DFT results

Within r²SCAN, TaRhNiZn (I-4m2) is found to have a density of states within about 0.2 eV of the Fermi level of 0.504 states/eV per atom and a mean Fermi velocity of 1.699 10⁵ m/s.
Ir10CoAu (C2/m) was studied in TPSS, where its density of states within about 0.4 eV of the Fermi level equals 1.218 states/eV per atom.
TiTaIr2 (P4/mmm) was studied in r2SCAN-L (remark: doubtful: it includes the strain energy of another functional's geometry), where its energy of formation equals -0.7 eV per atom.
Al$_{7}$P$_{3}$As$_{4}$ (Cm) was studied in GGA-PBEsol, where its energy of formation equals -0.5 eV per atom.
A substitutional platinum impurity at the ruthenium site in TaRuCoZn (F-43m) (1 in 8) was studied in DFT-LDA, where its density of states within about 0.4 eV of the Fermi level equals 0.479 states/eV per atom.
Within HSE12s, a substitutional carbon impurity at the boron site in PdNi$_{2}$B (Cmcm) (1 in 6) (remark: doubtful: it relaxed to a cell whose proportions differ from the given one's by over 8%) is found to have a density of states within about 0.4 eV of the Fermi level of 0.322 states/eV per atom.
SrAg$_{2}$Zn(11-20) (R-3m) (9.1 Å film) was studied in WC, where its density of states within about 0.2 eV of the Fermi level equals 0.385 states/eV per atom.
Within r²SCAN, Br substituting for S (3-fold site) in Ti4GaS8 (F-43m) (3.12% Br) is found to have a lattice constant a of 9.974 Å, a mean distance from the doped site to its 3 nearest neighbours of 2.587 Å and a change in volume per atom of 0.153 %.
Al4SnSiSe2 (I-4) was studied in PET-OMAD-S+D3(BJ) (machine-learned potential), where its transverse speed of sound in a polycrystal equals 2.670 km/s and its elastic Debye temperature equals 307.4 K.
Within PBEsol+SOC, CrGaB2O6 (R-3) is found to have a largest spin moment on one atom of 2.815 μB and a largest orbital moment on one atom, in size of 0.032 μB.
NbV2C2 (R-3m) was studied in r²SCAN (remark: without LO-TO splitting), where its top optical phonon equals 625 cm⁻¹.
A substitutional aluminum impurity at the copper site in CuO (I4/m) (1 in 16) was studied in HSE, where its density of states within about 0.4 eV of the Fermi level equals 0.354 states/eV per atom.
Within WC, a substitutional phosphorus impurity at the selenium site in wurtzite MgSe (1 in 24) (remark: doubtful: it includes the strain energy of another functional's geometry) is found to have a substitution energy of 3.1 eV.
In experiments on SnO2 (P42/mnm), the electron affinity is 4.8 eV. rutile SnO$_{2}$(101) (10.7 Å film) was studied in HSE, where its electron affinity equals 6.0 eV.
MoRuCoAl9 (R3) was studied in GGA-PBEsol, where its density of states within about 0.4 eV of the Fermi level equals 0.383 states/eV per atom, its spin polarisation near the Fermi level equals -33.54 % and its largest spin moment on one atom equals 0.949 μB.
Mg2ZnNiO4 (Cmmm) was studied in HSE (remark: not the ground state), where its density equals 5.254 g/cm³, its mean distance to the nearest neighbour equals 2.099 Å, its lattice constant a equals 5.962 Å, its lattice constant b equals 8.413 Å, its lattice constant c equals 2.983 Å and its mean distance from Mg to its 6 nearest neighbours equals 2.107 Å.
Zr$_{2}$AlSi$_{2}$(010) (C2/c) (7.8 Å film) was studied in r²SCAN, where its density of states within about 0.2 eV of the Fermi level equals 0.476 states/eV per atom.
Within r²SCAN, a substitutional scandium impurity at the zirconium site in MgZrRhCu (F-43m) (1 in 8) is found to have a substitution energy of -0.2 eV.
Within GGA-PBEsol, Al substituting for V in HfVO4 (C2/m) (1 in 6) is found to have a net spin moment of the cell of 4 μB and a largest spin moment on one atom of 0.650 μB.
Within HSE, Sr$_{2}$CuGe$_{2}$O$_{7}$(100) (P-42$_{1}$m) (4.1 Å film) is found to have a net moment of 0.1 μB per atom.
Within r2SCAN+rVV10, a neutral O interstitial in CaSnBr4 (C2/m) (36-atom cell) is found to have a largest shift of a host atom of 1.008 Å.
A (10-10)-cut slab of Y$_{3}$PdAl$_{3}$Si$_{2}$ (about 12 Å thick (on the ordered crystal's own axes), with Lu for the outermost Y) was studied in HISS, where its density of states within about 0.2 eV of the Fermi level equals 0.192 states/eV per atom.
Co$_{3}$Ga$_{3}$Ge (R-3m) was studied in HSE, where its density of states within about 0.4 eV of the Fermi level equals 0.265 states/eV per atom, its spin polarisation near the Fermi level equals 16.55 % and its largest spin moment on one atom equals 0.797 μB.
Within GGA-PBEsol, BaAl$_{2}$Po$_{4}$ (I422) is found to have an elastic constant C33 of 56.84 GPa, an elastic constant C44 of 19.02 GPa, a Poisson's ratio (Hill average) of 0.253, a longitudinal speed of sound in a polycrystal of 2.581 km/s, a transverse speed of sound in a polycrystal of 1.483 km/s and an elastic Debye temperature of 148.1 K.